Bi6O12Te [R-3, No. 148], p-type carriers by r2SCAN+SOC -> thermoelectric power (TEP) at 300 K with doping of 1e+18 per cubic centimetre 663 μV K⁻¹, thermoelectric power (TEP) at 300 K with doping of 1e+19 per cubic centimetre 465 μV K⁻¹, thermoelectric power (TEP) at 300 K with doping of 1e+20 per cubic centimetre 270 μV K⁻¹, thermoelectric power (TEP) at 300 K with doping of 1e+21 per cubic centimetre 103 μV K⁻¹
Ba2MgP2 [Cmc21, No. 36], CB electrons by HSE06+SOC -> thermoelectric power (TEP) at 300 K with doping of 1e+18 per cubic centimetre -412 μV K⁻¹, thermoelectric power (TEP) at 300 K with doping of 1e+19 per cubic centimetre -221 μV K⁻¹, thermoelectric power (TEP) at 300 K with doping of 1e+20 per cubic centimetre -74 μV K⁻¹, thermoelectric power (TEP) at 300 K with doping of 1e+21 per cubic centimetre -34 μV K⁻¹